Simulation summary

1. Hf3 S5 Se1, freestanding sheet: DFT (PBE) electron affinity 5.1 eV
2. Mg1 S2 in #166, (11-20) surface plane, 9.8 Å slab: rVV10 electron affinity 4.0 eV
3. rutile GeO2 in #136, (001) surface plane, 11.6 Å slab: PBE+D3(BJ) electron affinity 6.2 eV
4. Pb2ZrTiO6 in Amm2, (010) surface, 16.0 Å film: DFT (PBEsol) electron affinity 3.1 eV
5. GeSb2Te4 in R3m, sheet, 1 layer: DFT (r2SCAN) (remark: doubtful) electron affinity 4.1 eV
6. ordered ZnS0.5Se0.5 in #156, (11-20) surface plane, 3.9 Å slab: DFT (PBE) electron affinity 3.3 eV
7. HfSnS4, (110) film, about 8 Å thick ({100} on the underlying cubic axes), with Te for the outermost S: DFT (PBEsol) electron affinity 5.3 eV
8. TlBiSeTe in R3m, (11-20) surface, 8.7 Å film: HSE06@PBE electron affinity 3.5 eV
9. ordered Cd0.75Hg0.25Te in #8, (010) surface plane, 9.2 Å slab: DFT (LDA) electron affinity 4.0 eV
10. Bi2Br3I3 in Cm, sheet, 1 layer: PBE+D3(BJ) (remark: doubtful) electron affinity 3.9 eV
11. La1 O3 Y1 in #155, (10-10) surface plane, 6.9 Å slab: WC electron affinity 1.1 eV
12. vacancy-ordered double perovskite Cs2SnI6, (111) surface plane, 20.0 Å slab: PBE+D3 electron affinity 5.5 eV
13. BC8 Si, (110) surface plane, H-capped slab of thickness 9.3 Å: hybrid DFT (HSE06) electron affinity 3.7 eV
14. Ag1 S2 Sc1 in #160, (11-20) surface plane, 7.4 Å slab: DFT (PBE) electron affinity 4.0 eV
15. Cd1 H4 Mg1 O4 in #12, freestanding sheet, 2 ML: PBE+D3(BJ) electron affinity 1.6 eV
16. K1 S2 Y1 in #166, (11-20) surface plane, 4.1 Å slab: DFT (PBE) electron affinity 2.3 eV
17. SnPtS4, sheet: DFT (PBEsol) electron affinity 4.9 eV
18. As1 Ge1 P1 Si1, freestanding sheet: DFT (PBE) electron affinity 3.9 eV
19. wurtzite BP, (10-10) surface plane, 5.5 Å slab: DFT (PBEsol) electron affinity 4.6 eV
20. α-quartz SiO2 in P3221, (0001) surface, 7.4 Å film: DFT (PBE) electron affinity 5.0 eV; vs experiment: SiO2 (amorphous): electron affinity = 0.9 eV (298 K)
21. BiSb3Te4Se2, sheet: hybrid DFT (HSE06) electron affinity 4.3 eV
22. Hf1 O4 Sn1 in #109, (110) surface plane, 9.6 Å slab: DFT (r2SCAN) electron affinity 5.2 eV
23. ordered PbTe0.5S0.5 in #166, (11-20) surface plane, 8.7 Å slab: DFT (LDA) electron affinity 3.8 eV
24. chalcopyrite-type LiPN2, (110) surface plane, 8.1 Å slab: PBE+D3(BJ) electron affinity 3.2 eV